First-principles data

formula & space group & case & method & remark & total magnetic moment per atom [μ_B/atom] & experimental value \\
\hline
Fe$_{2}$PtNi & Pmmm & +0.8% biaxial strain in the (010) plane & LAK & - & 1.78 & - \\
MnFeNi$_{6}$ & Cmmm & +3% biaxial strain in the (001) plane & PBEsol & - & 1.23 & - \\
Co$_{3}$Cu$_{2}$ & P3m1 & +2% biaxial strain in the (0001) plane, other dimensions held & PBE & - & 0.97 & - \\
ZnCr2O4 & I41/amd & +0.75% biaxial strain in the (001) plane & PBEsol & - & 0.00 & - \\
CuZn$_{2}$O$_{3}$ & C2 & - & PBEsol & doubtful & 0.15 & - \\
Mn$_{3}$S$_{2}$Te & P3m1 & on the lattice of Cd3S2Te & r²SCAN & - & 2.50 & - \\
MnCdB$_{4}$H$_{16}$ & Cmm2 & - & WC & - & 0.23 & - \\
VSnS$_{4}$ & C2/m & - & r²SCAN & - & 0.17 & - \\
MnPtAs & P42/mmc & - & PBEsol & - & 1.46 & - \\
CuMnO$_{2}$ & P$\bar{1}$ & at 2.5 GPa & LAK & - & 0.00 & - \\
RuWO$_{5}$ & I4mm & - & HSE06 & - & 0.16 & - \\
L21 CrCo$_{2}$Al & - & +1% biaxial strain in the (111) plane & LDA & - & 0.75 & unstrained CrCo2Al (Fm-3m): saturation moment per atom = 0.388 μB \\
NiZn5O6 & P3m1 & +2% biaxial strain in the (0001) plane & PBEsol & - & 0.17 & - \\
TiBrCl & F$\bar{4}$3m & - & LDA & - & 0.67 & - \\
Gd2CoGa4Al4 & P4/mmm & +3.6% shear strain between [110] and [001] & PBE & - & 1.25 & - \\
Cr3MnSi4 & R3 & +0.8% biaxial strain in the (0001) plane & PBE & doubtful & 0.37 & - \\